hexagonal SSeTa (P63mc, no. 186), fixed ReSSe cell by TPSS -> density of states N(E) averaged over approximately EF ± 0.2 eV 1.072 states/eV per atom
delafossite CuRhO2 (R-3m), -0.8% uniaxial strain along [1-100] by r2SCAN meta-GGA -> average transverse strain 0.223 %
ScGaO3 (R32), +2.4% biaxial strain in the (0001) plane by DFT (PBE) -> length of lattice vector a 5.325 Å, length of lattice vector c 13.81 Å, ρ_calc 4.779 g/cm3, average distance from each atom to its closest neighbor 2.039 Å, min. O–1NN distance 2.015 Å, largest O–ligand distance in the first coordination shell 2.243 Å
Ge3Si3N8 (C2) by DFT (PBE) (remark: doubtful) -> harmonic mean of the directional hole effective masses 1.394 m_e
orthorhombic ordered Sc0.75Al0.25N (Cmmm, no. 65), +1% [001] uniaxial strain by GW (G0W0 from PBE) -> computed direct band gap 0.999 eV
monoclinic Al5N8Y3 (Cm, no. 8) by DFT (PBE) (remark: doubtful: it includes the strain energy of another functional's geometry) -> formation energy -1.42 eV atom⁻¹
monoclinic GaSn11 (Cm, no. 8) by DFT (PBEsol) -> length of lattice vector a 18.19 Å, b 5.605 Å, length of lattice vector c 6.238 Å, ρ_calc 7.287 g/cm3, average distance from each atom to its closest neighbor 2.977 Å, lattice parameter β (conventional cell) 99.65 °
Ti2VMn2Zn3 (Amm2), +3% biaxial strain in the (001) plane by DFT (PBEsol) (remark: doubtful) -> largest Ti–ligand distance in the first coordination shell 3.095 Å, lattice strain perpendicular to the (001) planes -4.204 %
tetragonal O2Zr, +3.6% [110] uniaxial strain by DFT (PBEsol) -> length of lattice vector a 3.637 Å, length of lattice vector c 5.157 Å, ρ_calc 6.006 g/cm3, average distance from each atom to its closest neighbor 2.087 Å, min. Zr–1NN distance 2.087 Å, largest Zr–ligand distance in the first coordination shell 2.087 Å; vs measured: unstrained O2Zr (tetragonal, P42/nmc): a = 5.11 Å (face-centred fluorite-type cell), density 6.1 g/cm³ (high-temperature form)
orthorhombic Hf2NbSc (Pmm2, no. 25), biaxially strained by +0.75% in the (001) plane by optB88-vdW -> computed electronic band gap 0.00 eV
orthorhombic CsFeO4Sn (Imm2, no. 44) by r2SCAN meta-GGA -> net magnetization 0.00 Bohr magnetons per atom
tetragonal CdO2Sn (P4mm, no. 99) by PBE+D3(BJ) -> effective mass of electrons 0.36 m_e
TaMo3S8 (P-6m2) by GFN1-xTB (tight binding) (remark: doubtful: it relaxed to a cell whose proportions differ from the given one's by over 8%) -> density of states N(E) averaged over approximately EF ± 0.4 eV 0.215 states/eV per atom
hexagonal ordered In0.5Al0.5N (P-6m2, no. 187), fixed ScAlN2 cell by r2SCAN meta-GGA -> harmonic mean of the directional hole effective masses 0.598 m_e
PbS, two-dimensional (2D) nanosheet by DFT (PBEsol) -> conduction band minimum below the vacuum level 2.88 eV
hexagonal CrO9Rb2Sn3 (P63/mmc, no. 194) by PBE+U -> maximum local spin moment 2.080 μB